We ran PET-OMAD-S (machine-learned potential) on W at the Ti position in tetragonal TiMoAl6 in P4/mmm, #123 (-1.2% biaxial strain in the (001) plane, 1/4 doping) and found that its ΔE_sub is 1.02 eV.
We ran MACE-MPA-0 (machine-learned potential) on Cu substituting for Co in half-Heusler MnCoSb in F-43m (1 in 8) and found that its ΔE_sub is 0.41 eV.
We ran PET-OMAD-S (machine-learned potential) on Hf at the Ti position in orthorhombic TiNiSi2 in Pmmm, #47 (sublattice concentration 1/8) and found that its ΔE_sub is 0.43 eV.
When Ge at the Si position in epsilon-CoSi (sublattice concentration 1/16) is calculated with PET-OMat-S (machine-learned potential), the ΔE_sub is 0.99 eV.
We ran PBEsol on Pb at the Al position in rhombohedral GaAlO3 in R3c, #161 (sublattice concentration 1/8) and found that its ΔE_sub is 8.09 eV.
When Se at the Br position in trigonal LiCrPBr in P3m1, #156 (sublattice concentration 1/9) is calculated with PBE (remark: doubtful: it includes the strain energy of another functional's geometry), the ΔE_sub is 0.58 eV.
We ran PBEsol on In at the Zn position in cubic ZnCd3O4 in P-43m, #215 (sublattice concentration 1/4) (remark: doubtful: it includes the strain energy of another functional's geometry) and found that its ΔE_sub is -0.60 eV.
We ran PET-OMat-S (machine-learned potential) on Mo at a substitutional site in bcc V (sublattice concentration 1/32) and found that its ΔE_sub is -0.28 eV.
When Zn at the Ga position in cubic GaIn3N4 in P-43m, #215 (sublattice concentration 1/4) is calculated with PBE, the ΔE_sub is 2.08 eV.
When Pd at the Ni position in rammelsbergite (NiAs2) (sublattice concentration 1/8) is calculated with r2SCAN, the ΔE_sub is -0.04 eV.
When Co at the Pd position (next to 12 Pd) in trigonal PtPd2 in P-3m1, #164 (sublattice concentration 1/16) is calculated with PBE, the ΔE_sub is 0.16 eV.
We ran optB88-vdW on Sn at the Al position (4-fold site) in hexagonal ScAl3C3 in P63/mmc, #194 (sublattice concentration 1/18) (remark: doubtful: it includes the strain energy of another functional's geometry) and found that its ΔE_sub is 3.33 eV.
We ran SevenNet-l3i5 (machine-learned potential) on Cl at the O position in ceria (CeO2) in Fm-3m, #225 (sublattice concentration 1/16) and found that its ΔE_sub is 3.22 eV.
When Zn substituting for Ga (4-fold site) in InGa2AlO6 in Cm (1 in 8) is calculated with MACE-MPA-0 (machine-learned potential), the ΔE_sub is 1.95 eV.
When Cr at the Ni position (4-fold site) in orthorhombic LaNi2As2 in Cmme, #67 (sublattice concentration 1/12) is calculated with MACE-MPA-0 (machine-learned potential), the ΔE_sub is 0.87 eV.
When In at the Si position in 3C-SiC in F-43m, #216 (sublattice concentration 1/16) is calculated with LDA (remark: doubtful: it includes the strain energy of another functional's geometry), the ΔE_sub is 4.20 eV.
We ran r2SCAN on N at the O position (4-fold site) in tetragonal KNb4O5F in P4/mmm, #123 (sublattice concentration 1/15) and found that its ΔE_sub is 2.48 eV.
When Al substituting for Sn (next to 6 S) in SnSSe in P3m1 (1 in 8) is calculated with r2SCAN+rVV10, the ΔE_sub is -0.49 eV.
We ran LDA on Sb substituting for Te in HgZnSeTe in P3m1 (1 in 9) (remark: doubtful: it includes the strain energy of another functional's geometry) and found that its ΔE_sub is 0.84 eV.
We ran SevenNet-l3i5 (machine-learned potential) on Ge substituting for B in calcite-type GaBO3 in R-3c (1 in 8) and found that its ΔE_sub is 4.24 eV.
When In at the Ge position (4-fold site) in orthorhombic CaBe2Ge2 in Cmme, #67 (sublattice concentration 1/12) is calculated with PET-MAD-S 1.6 (machine-learned potential), the ΔE_sub is 0.47 eV.
When As substituting for O (site 3 of 3) in Ge3SiO8 in Cmmm (1 in 16) is calculated with r2SCAN, the ΔE_sub is 8.56 eV.
When Ir substituting for Pt in Cs2PtC2 in P-3m1 (1 in 6) is calculated with r2SCAN (remark: doubtful), the ΔE_sub is 1.75 eV.
When Br at the I position (3-fold site) in monoclinic YPd3N2I2 in Cc, #9 (sublattice concentration 1/8) is calculated with PBE, the ΔE_sub is -0.30 eV.
We ran PBE on S at the C position in trigonal Si2CGe in P3m1, #156 (sublattice concentration 1/9) and found that its ΔE_sub is -0.54 eV.
We ran LDA on P substituting for S in Mg2Zn2SSe3 in P3m1 (1 in 4) (remark: doubtful: it includes the strain energy of another functional's geometry) and found that its ΔE_sub is 3.44 eV.
When Au substituting for Cd in defect chalcopyrite CdAl2Se4 in I-4 (1 in 5) is calculated with r2SCAN, the ΔE_sub is 2.34 eV.
When Zn at the Al position (site 1 of 2) in monoclinic B3Al2P5 in Cm, #8 (sublattice concentration 1/6) is calculated with PBE, the ΔE_sub is 0.55 eV.
We ran r2SCAN+rVV10 on Sb at the Te position in cinnabar-type CdTe (sublattice concentration 1/12) (remark: doubtful: it includes the strain energy of another functional's geometry) and found that its ΔE_sub is 1.51 eV.
When Ag substituting for Pb (site 3 of 3) in Pb5SnSe6 in P2/m (1 in 10) is calculated with LDA, the ΔE_sub is 1.22 eV.
We ran PBEsol on As substituting for Te in ZnHgSTe in Pmm2 (1 in 8) and found that its ΔE_sub is 0.79 eV.
We ran r2SCAN+D3(BJ) on O at the B position in rhombohedral ThB2C in R-3m, #166 (sublattice concentration 1/12) and found that its ΔE_sub is -0.12 eV.